[DFT (PBEsol)] rhombohedral TiNb2Mo4Al [R-3m, #166], Al(Mo)^0 center (14-fold site), 32-atom simulation cell, with respect to the elemental phases: defect formation energy = -0.46 eV
[vdW-DF2] TaMo2Se6 [Cm], sheet, 2 layers: DOS within ~0.2 eV of E_F = 0.443 states/eV per atom
[DFT-LDA] triclinic BiInSb2Te6 [P1, #1], V(Te)^0 center (site 3 of 6), 30-site supercell: theoretical highest occupied to lowest unoccupied eigenvalue gap = 0.000 eV
[AM05] monoclinic In5GaSb6 [P2, #3], V(In)^0 center (site 3 of 3), 24-atom simulation cell, with respect to the elemental phases (remark: doubtful: it includes the strain energy of another functional's geometry): defect formation energy = 2.44 eV
[DFT-LDA] monoclinic Cu2SiSe3 [Cc, #9], (010) surface plane, film thickness 5.8 Å: theoretical band-gap energy = 0.00 eV
[GAM] tetragonal Fe3S [I-4, #82] (remark: doubtful: it includes the strain energy of another functional's geometry): heat of formation = 0.18 eV per atom
[DFT (PBEsol)] rhombohedral Sc3IrO [R-3c, #167]: lowest ω_opt(Γ) (< 0 if imaginary) = 44.74 cm^-1
[HISS+SOC] hexagonal AuIn [P63/mmc, #194], (10-10) surface plane, film thickness 7.4 Å (remark: doubtful): DOS within ~0.2 eV of E_F = 0.354 states/eV per atom
[hybrid DFT (HSE06)] rhombohedral RuNi3Si4 [R3, #146], Ge(Si) center (next to 6 Ni, 1 Ru and 6 Si), 1 out of 16: energy of substitution = 0.66 eV
[PET-MAD-S 1.6 (machine-learned potential)] monoclinic InGaB3Sb5 [Cm, #8]: polycrystalline shear wave velocity = 2.795 km/s, θ_D from elastic constants = 325.8 K
[hybrid DFT (HSE06)] KZn4P3 [R-3m], (11-20) surface, 10.0 Å film: theoretical minimum direct energy gap = 1.475 eV
[HISS] tetragonal NbNi2Al [P4/mmm, #123], (110) surface plane, film thickness 9.8 Å: E_vac − E_F = 4.39 eV
[DFT (r2SCAN)] tetragonal Ta2Si (ditantalum silicide) [I4/mcm, #140], In(Si) center, x_In = 25%: DOS within ~0.4 eV of E_F = 0.539 states/eV per atom
[HSE03] TaTi2Sn2Se10 [P3m1], As substituting for Se (site 9 of 10), 1 in 30: DOS within ~0.4 eV of E_F = 0.256 states/eV per atom
[DFT (PBEsol)] monoclinic aluminum niobate, Ir(Nb) center, x_Ir = 25% (remark: doubtful: differences from other cells or methods may come from unequal k-meshes, smearings or other settings): highest spin magnetic moment among all atomic sites = 0.771 μB
[hybrid DFT (HSE06)] hexagonal Ta4SnC2As [P-6m2, #187]: DOS within ~0.2 eV of E_F = 0.317 states/eV per atom